Crystal, Symmetry, System, Functional, Remark, Result, experiment
Mo2SSeTe2, "P-6m2, no. 187", "P-6m2-type order, 14% pairs of dissimilar atoms", r2SCAN+rVV10, -, volume 22.3 Å³ per atom, -
WC, Fm-3m, -, r2SCAN, -, bulk modulus 383 GPa, "WC (WC type, P-6m2): bulk modulus = 384 GPa"
Fe2RuPd, "Pmmm, no. 47", keeping the Fe2CoPd lattice, RPBE, -, density of states within about 0.2 eV of the Fermi level 1.095 states/eV per atom; mean Fermi velocity 2.695 10⁵ m/s; spin polarisation near the Fermi level -14.95 %; largest spin moment on one atom 2.341 μB, -
HfSeTe, "P-6m2, no. 187", -, rev-vdW-DF2, -, volume 27.3 Å³ per atom, -
aluminum niobate (AlNbO4), "P-4m2, no. 115", -, MS2, doubtful, hole mass (harmonic mean over directions) 1.046 m_e, -
rock-salt lithium chloride, -, -, r2SCAN, -, melting point 801.7 K, "melting point = 614 °C, or 887 K (cubic)"
MnMgCl2Br2, "C2/m, no. 12", -, rVV10, -, volume 25.1 Å³ per atom, -
Ce2SnO6, "P-3m1, no. 164", -, optB88-vdW, doubtful: it includes the strain energy of another functional's geometry, formation energy -3.02 eV per atom, -